{"compound": "(100)-oriented Mg2 Ru2 Sn1 surface", "space_group": "P4/mbm", "system": "13.2-Å-thick slab", "method": "r²SCAN+SOC", "remark": "doubtful: it includes the strain energy of another functional's geometry", "surface energy [J/m2]": 1.6}
{"compound": "(100)-oriented trirutile Ta2VO6 surface", "system": "9.5-Å-thick slab", "method": "PBEsol+U", "remark": "not the ground state; doubtful: it includes the strain energy of another functional's geometry", "surface energy [J/m2]": 1.3}
{"compound": "BaCoAuP", "space_group": "P4/nmm", "system": "(100) surface, 5.7 Å film", "method": "SevenNet-l3i5 (machine-learned potential)", "surface energy [J/m2]": 0.5}
{"compound": "Hf3Cu4Si2", "space_group": "P-62m", "system": "(10-10) surface, 16.2 Å film", "method": "r²SCAN+SOC", "remark": "doubtful: it includes the strain energy of another functional's geometry", "surface energy [J/m2]": 2.4}
{"compound": "Ca3Pt2In3", "space_group": "P-62m", "system": "(10-10) surface, 19.1 Å film", "method": "r²SCAN", "surface energy [J/m2]": 0.9}
{"compound": "(101)-oriented Ca3 Mg4 surface", "space_group": "I4/mmm", "system": "7.4-Å-thick slab", "method": "MEAM (force field)", "surface energy [J/m2]": 0.6}
{"compound": "(010)-oriented La3 Pd2 Sn4 surface", "space_group": "C2/m", "system": "7.0-Å-thick slab", "method": "PET-OMat-S (machine-learned potential)", "surface energy [J/m2]": 0.8}
{"compound": "(010)-oriented Cr5 Ni1 S8 surface", "space_group": "P-1", "system": "10.3-Å-thick slab", "method": "PET-OMat-S (machine-learned potential)", "remark": "not the ground state", "surface energy [J/m2]": 1.2}